{"formula": "α-Al2O3", "sg": "R-3c", "case": "zinc–zirconium complex (Zn_Al–Zr_Al), charge -1, spin 1/2, about C1 symmetry, nucleus: Al with 6 O at 1.81 to 2.00 Å, 3.29 Å from the atom with the most spin", "xc": "r²SCAN on HSE06 geometries", "quadrupole coupling constant CQ(²⁷Al) [MHz]": -4.03, "Voronoi spin population of the atom [electrons]": 0.005}
{"formula": "2H-AlN", "case": "carbon–hafnium complex (C_N–Hf_Al), charge -1, spin 1/2, about Cs symmetry, nucleus: Al with 4 N at 1.90 to 1.94 Å, 2.95 Å from the atom with the most spin, mean of 2 alike", "xc": "hybrid DFT (HSE06)", "quadrupole coupling constant CQ(²⁷Al) [MHz]": -1.78, "asymmetry parameter η": 0.17, "Voronoi spin population of the atom [electrons]": 0.150, "s-projected spin magnetization within the atom's PAW sphere [electrons]": 0.002, "p-projected spin magnetization within the atom's PAW sphere [electrons]": 0.019, "d-orbital spin population in the atom's PAW sphere [electrons]": 0.017}